{"compound": "gas-phase dissociative electron attachment e⁻ + P(NMe2)2 → P(NMe2) + NMe2⁻", "method": "PBE0-D3(BJ)//ωB97X-D3(BJ)", "remark": "not checked against measurements", "thermodynamic threshold (T = 0 K) [eV]": 2.34}
{"compound": "dissociation of an isolated CoCl2(NH3) molecule into CoCl(NH3) and Cl⁻ upon capture of a free electron", "method": "r²SCAN-D4//ωB97X-D3(BJ)", "remark": "not checked against measurements", "thermodynamic threshold (T = 0 K) [eV]": 0.07}
{"compound": "gas-phase dissociative electron attachment e⁻ + 1,3-C4F6 → CF2CFCCF2⁻ + F", "system": "parent molecule: hexafluoro-1,3-butadiene", "method": "r²SCAN-D4//ωB97X-D3(BJ)", "remark": "not checked against measurements", "thermodynamic threshold (T = 0 K) [eV]": 2.31}
{"compound": "dissociation of an isolated FeOBr2 molecule into FeBr2 and O⁻ upon capture of a free electron", "method": "B2GP-PLYP-D3(BJ)//ωB97X-D3(BJ)", "remark": "not checked against measurements; spin-contaminated", "thermodynamic threshold (T = 0 K) [eV]": 0.03}
{"compound": "the gas-phase ion-pair formation e⁻ + GaH(NH2) → Ga(NH2)⁺ + H⁻ + e⁻", "method": "B2GP-PLYP-D3(BJ)//ωB97X-D3(BJ)", "remark": "not checked against measurements", "thermodynamic threshold (T = 0 K) [eV]": 9.25}
{"compound": "gas-phase electron-impact dissociative ionization CClBrI + e⁻ → I⁺ + CClBr + 2e⁻", "method": "PBE0-D3(BJ)//ωB97X-D3(BJ)", "remark": "not checked against measurements", "thermodynamic threshold (T = 0 K) [eV]": 12.27}
{"compound": "gas-phase dissociative ionization e⁻ + SiH2(OiPr) → SiH(OiPr) + H⁺ + 2 e⁻", "method": "PBE0-D3(BJ)//ωB97X-D3(BJ)", "remark": "not checked against measurements", "thermodynamic threshold (T = 0 K) [eV]": 16.01}
{"compound": "gas-phase dissociative electron attachment e⁻ + MoEtCl → MoEt⁻ + Cl", "method": "PBE0-D3(BJ)//ωB97X-D3(BJ)", "remark": "not checked against measurements", "thermodynamic threshold (T = 0 K) [eV]": 4.05}